{"compound": "Ta₅Fe", "space_group": "Cmmm, orthorhombic", "method": "MACE-MPA-0 (machine-learned potential)", "bulk modulus [GPa]": 221}
{"compound": "V₄SeTe₇", "space_group": "P3m1, trigonal", "method": "rev-vdW-DF2", "net magnetization [Bohr magnetons per atom]": 0.29}
{"compound": "half-Heusler UPtSn", "method": "DFT (r2SCAN)", "remark": "doubtful", "Voigt–Reuss–Hill shear modulus [GPa]": 39.70, "E_VRH [GPa]": 107.2, "elastic constant C11 [GPa]": 167.9, "elastic constant C12 [GPa]": 94.61, "elastic constant C44 [GPa]": 41.90, "νH": 0.350}
{"compound": "Ni₃Ga₂Se₂", "space_group": "R3̄m, rhombohedral", "method": "rev-vdW-DF2", "ΔEf [eV per atom]": -0.29}
{"compound": "Ba₂ScSnO₆", "space_group": "P4/mmm, tetragonal", "system": "P4/mmm order with 67% unlike pairs", "method": "hybrid DFT (HSE06)", "density of states N(E) averaged over approximately EF ± 0.4 eV [states/eV per atom]": 0.598}
{"compound": "AgAlGeO₄", "space_group": "C2, monoclinic", "method": "hybrid DFT (HSE06)", "energy measured from that of the I4̄ ordering with an unlike-pair fraction of 100% [meV atom⁻¹]": 21.27}
{"compound": "Co₃Pd₂Ge₃", "space_group": "P3m1, trigonal", "method": "hybrid DFT (HSE06)", "density of states N(E) averaged over approximately EF ± 0.2 eV [states/eV per atom]": 0.337, "spin polarisation in the vicinity of the Fermi level [%]": -55.64, "maximum atom-resolved spin moment [μB]": 1.984}
{"compound": "ZrMo₅", "space_group": "Cmmm, orthorhombic", "method": "OFR2", "density of states N(E) averaged over approximately EF ± 0.2 eV [states/eV per atom]": 0.494}
{"compound": "HfZr3P4", "space_group": "P-6m2", "method": "DFT (PBEsol)", "calculated band-gap energy [eV]": 0.00}
{"compound": "FeS₆F₂", "space_group": "P1̄, triclinic", "system": "no spin", "method": "r²SCAN0", "calculated band-gap energy [eV]": 3.02}
{"compound": "Ta2N", "space_group": "P-31m", "system": "-1.2% uniaxial strain along [1-100]", "method": "HSE12", "average volume per atom [Å³/atom]": 13.1}
{"compound": "Ca5Al4Sn", "space_group": "P4/mmm", "method": "r²SCAN+SOC", "remark": "doubtful: it includes the strain energy of another functional's geometry", "ΔEf [eV per atom]": -0.30}